Calculated properties

InAlSe2 in C2/c, (001) surface, 22.1 Å film
functional: r²SCAN
surface energy per unit area: 0.46 J m-2

MoCr in Fd-3m, #227, (311)-oriented surface, slab thickness = 3.6 Å
functional: r²SCAN
remark: doubtful
surface energy per unit area: 3.16 J m-2

CaAg3In in I4mm, #107, (100)-oriented surface, slab thickness = 4.1 Å
functional: PET-OMAD-S (machine-learned potential)
surface energy per unit area: 0.79 J m-2

ordered Zr0.5Ti0.5N in I41/amd, #141, (001)-oriented surface, slab thickness = 6.6 Å
functional: SCAN+rVV10
remark: doubtful: it includes the strain energy of another functional's geometry
surface energy per unit area: 1.70 J m-2

Hf2Mo2C3 in C2/m, #12, (001)-oriented surface, slab thickness = 10.4 Å
functional: PET-MAD-S 1.6 (machine-learned potential)
surface energy per unit area: 2.24 J m-2

RhIr2Te6 in C2/m, #12, (110)-oriented surface, slab thickness = 7.9 Å
functional: HISS
remark: doubtful: it includes the strain energy of another functional's geometry
surface energy per unit area: 1.19 J m-2

Sr5SnSe6 in C2/m, (010) surface, 6.5 Å film
functional: SevenNet-0 (machine-learned potential)
surface energy per unit area: 0.60 J m-2

Ni6SnSe2 in I4mm, #107, (100)-oriented surface, slab thickness = 7.3 Å
functional: HSE
remark: doubtful: it includes the strain energy of another functional's geometry
surface energy per unit area: 1.20 J m-2